r2SCAN run on NbAl3 (I4/mmm), Si on Al's site, the lowest of the inequivalent sites (remark: not checked against measurements) finished: heat of solution of silicon (references: bulk Si and bulk Al) = 0.26 eV
r2SCAN run on cubic NiSi₂ (Fm3̄m, No. 225), Si-site Bi (Bi(Si)), rich limits set by the pure elements or spontaneous vacancies, ignoring other compounds (remark: not checked against measurements) finished: heat of solution of bulk bismuth at the Ni-rich limit = 3.07 eV, heat of solution of bulk bismuth at the Si-rich limit = 3.23 eV
r2SCAN run on MoP (P-6m2), Rh on Mo's site, rich limits set by the pure elements or spontaneous vacancies, ignoring other compounds (remark: not checked against measurements) finished: heat of solution of bulk rhodium at the Mo-rich limit = 1.12 eV, heat of solution of bulk rhodium at the P-rich limit = -0.29 eV
r2SCAN run on trigonal Ta₂N (P3̄1m, No. 162), interstitial He atom (Heᵢ), most stable site, He next to 3 Ta and 3 N, He taken from He gas (remark: not checked against measurements) finished: solution energy E_sol excluding zero-point energy = 4.74 eV, ZPE-corrected solution energy = 4.84 eV